DFT results

| Compound | Symmetry | System | Functional | Remark | Result |
|---|---|---|---|---|---|
| Cr2 Ni3 Zn1 | P4/mmm | - | PBEsol | doubtful | net spin moment 0.08 μ_B/atom |
| Au4 In3 Sn1 | Pmm2 | -3.6% uniaxial strain along [001], other dimensions held | PBE+D3 | - | electronic density of states near the Fermi level (within about 0.2 eV) 0.314 states/eV per atom |
| As1 Ga2 N1 | Cm | on the lattice of Ga2NP | r2SCAN | - | calculated bandgap 0.00 eV |
| α-PbO | P4/nmm | -1.5% biaxial strain in the (001) plane | rVV10 | - | min. optical phonon freq. at Γ (imag. as negative) 82.44 cm⁻¹ |